DFT results

PBE+D3 run on fcc Cu, under uniaxial strain of +1% in the [111] direction finished: product of resistivity and electron mean free path in the ab plane = 6.551 10⁻¹⁶ Ω m², ρλ along the c-axis = 6.596 10⁻¹⁶ Ω m², strain energy Es = 0.657 meV/atom, uniaxial stress (+ tensile, − compressive) = 1.965 GPa
AM05 run on anti-NiAs-type NbN, +2.4% biaxial strain parallel to (0001) finished: product of resistivity and electron mean free path in the ab plane = 19.91 10⁻¹⁶ Ω m², ρλ along the c-axis = 13.61 10⁻¹⁶ Ω m², strain energy Es = 26.27 meV/atom, ⟨σ∥⟩ (tension positive) = 16.29 GPa
PBE run on B1 ZrN, -2.25% biaxial strain parallel to (001) finished: product of resistivity and electron mean free path in the ab plane = 6.386 10⁻¹⁶ Ω m², ρλ along the c-axis = 6.792 10⁻¹⁶ Ω m², strain energy Es = 25.40 meV/atom, ⟨σ∥⟩ (tension positive) = -15.52 GPa
r2SCAN run on NiAs-type ScTe in P6_3/mmc, No. 194, uniaxial [0001] strain of +2.4%, laterally clamped finished: product of resistivity and electron mean free path in the ab plane = 26.69 10⁻¹⁶ Ω m², ρλ along the c-axis = 12.94 10⁻¹⁶ Ω m², strain energy Es = 4.849 meV/atom, uniaxial stress (+ tensile, − compressive) = 2.482 GPa
PBEsol run on rock-salt LuS in Fm-3m, No. 225, +1.5% biaxial strain parallel to (001) finished: product of resistivity and electron mean free path in the ab plane = 9.563 10⁻¹⁶ Ω m², ρλ along the c-axis = 9.026 10⁻¹⁶ Ω m², strain energy Es = 7.709 meV/atom, ⟨σ∥⟩ (tension positive) = 4.120 GPa
PBEsol run on tetragonal CsO2 finished: product of resistivity and electron mean free path in the ab plane = 22.67 10⁻¹⁶ Ω m², ρλ along the c-axis = 7.980 10⁻¹⁶ Ω m²
PBEsol run on Y2C in R-3m, +3% uniaxial strain along [0001], other dimensions held finished: product of resistivity and electron mean free path in the ab plane = 14.13 10⁻¹⁶ Ω m², ρλ along the c-axis = 38.20 10⁻¹⁶ Ω m², strain energy Es = 5.841 meV/atom, uniaxial stress (+ tensile, − compressive) = 2.686 GPa
PBE run on Ta in Im-3m, No. 229, +3% biaxial strain parallel to (001) finished: product of resistivity and electron mean free path in the ab plane = 4.743 10⁻¹⁶ Ω m², ρλ along the c-axis = 3.956 10⁻¹⁶ Ω m², ⟨σ∥⟩ (tension positive) = 5.649 GPa
LDA run on delta-TiH2 in Fm-3m, No. 225, (001) in-plane biaxial strain of -4.5%, no out-of-plane cell relaxation finished: product of resistivity and electron mean free path in the ab plane = 11.47 10⁻¹⁶ Ω m², ρλ along the c-axis = 12.45 10⁻¹⁶ Ω m², strain energy Es = 29.27 meV/atom, ⟨σ∥⟩ (tension positive) = -16.63 GPa
PBEsol run on AlCuHf2 in I4/mmm, No. 139, at the lattice parameters of Ti2CuAl finished: product of resistivity and electron mean free path in the ab plane = 6.139 10⁻¹⁶ Ω m², ρλ along the c-axis = 14.55 10⁻¹⁶ Ω m²
r2SCAN run on AlB2-type TaB2 in P6/mmm finished: product of resistivity and electron mean free path in the ab plane = 5.806 10⁻¹⁶ Ω m², ρλ along the c-axis = 5.521 10⁻¹⁶ Ω m²
PBEsol run on 1T-PdTe2, at 1 gigapascals finished: product of resistivity and electron mean free path in the ab plane = 11.95 10⁻¹⁶ Ω m², ρλ along the c-axis = 13.10 10⁻¹⁶ Ω m²
PBEsol run on TaW2 in P-3m1 finished: product of resistivity and electron mean free path in the ab plane = 8.576 10⁻¹⁶ Ω m², ρλ along the c-axis = 8.523 10⁻¹⁶ Ω m²
r2SCAN run on hcp Ti, +1.5% biaxial strain parallel to (0001) finished: product of resistivity and electron mean free path in the ab plane = 12.38 10⁻¹⁶ Ω m², ρλ along the c-axis = 10.92 10⁻¹⁶ Ω m², strain energy Es = 5.214 meV/atom, ⟨σ∥⟩ (tension positive) = 3.114 GPa
PBEsol run on NiAs-type PdTe finished: product of resistivity and electron mean free path in the ab plane = 11.71 10⁻¹⁶ Ω m², ρλ along the c-axis = 6.696 10⁻¹⁶ Ω m²
r2SCAN run on alpha-NiS, at 10 gigapascals finished: product of resistivity and electron mean free path in the ab plane = 15.22 10⁻¹⁶ Ω m², ρλ along the c-axis = 7.124 10⁻¹⁶ Ω m²
PBEsol run on hexagonal close-packed Na finished: product of resistivity and electron mean free path in the ab plane = 13.93 10⁻¹⁶ Ω m², ρλ along the c-axis = 13.90 10⁻¹⁶ Ω m²
PBEsol run on WNbCN in P3m1, No. 156 finished: product of resistivity and electron mean free path in the ab plane = 20.30 10⁻¹⁶ Ω m², ρλ along the c-axis = 21.73 10⁻¹⁶ Ω m²
PBEsol run on Nb2TaC3 in P-3m1, No. 164 finished: product of resistivity and electron mean free path in the ab plane = 7.782 10⁻¹⁶ Ω m², ρλ along the c-axis = 7.917 10⁻¹⁶ Ω m², Voigt-Reuss-Hill Poisson ratio ν_VRH = 0.223, polycrystalline longitudinal sound velocity = 7.857 km s⁻¹, polycrystalline shear wave velocity = 4.693 km s⁻¹, θD from the mean sound velocity = 695.5 K
PBEsol run on L12 Ir3Hf, -1.2% biaxial strain parallel to (001) finished: product of resistivity and electron mean free path in the ab plane = 7.827 10⁻¹⁶ Ω m², ρλ along the c-axis = 8.050 10⁻¹⁶ Ω m², strain energy Es = 6.026 meV/atom, ⟨σ∥⟩ (tension positive) = -5.517 GPa
PBEsol run on β1-Cu3Al in Fm-3m, +2.4% biaxial strain in the (001) plane, other dimensions held finished: product of resistivity and electron mean free path in the ab plane = 7.257 10⁻¹⁶ Ω m², ρλ along the c-axis = 7.305 10⁻¹⁶ Ω m², strain energy Es = 12.23 meV/atom, ⟨σ∥⟩ (tension positive) = 6.439 GPa
PBE run on face-centered cubic Al, -0.8% biaxial strain parallel to (111) finished: product of resistivity and electron mean free path in the ab plane = 5.139 10⁻¹⁶ Ω m², ρλ along the c-axis = 4.921 10⁻¹⁶ Ω m²
PBEsol run on Pt2GeSi in P4/mmm finished: product of resistivity and electron mean free path in the ab plane = 8.776 10⁻¹⁶ Ω m², ρλ along the c-axis = 7.955 10⁻¹⁶ Ω m²
PBEsol run on anti-CdI2-type Ag2O finished: product of resistivity and electron mean free path in the ab plane = 10.14 10⁻¹⁶ Ω m², ρλ along the c-axis = 10.07 10⁻¹⁶ Ω m²